First-principles data

formula, case, theory, remark, "EB for H relative to H_i 5.0 Å into a-GeO₂ (EF at Ge midgap, EB > 0 bound) [eV]", "hydrogen binding energy relative to the interstitial 5.0 Å inside amorphous GeO₂, with the Fermi level at the germanium conduction band minimum (positive if bound) [eV]"
O vacancy near the GeO₂-on-Ge(001) interface after H addition to the defect, 0.4 Å from interface 1 on the amorphous GeO₂ side, r2SCAN meta-GGA, one site in one model; the passivant doesn't stay bonded at the defect; not checked against measurements, 0.45, 0.55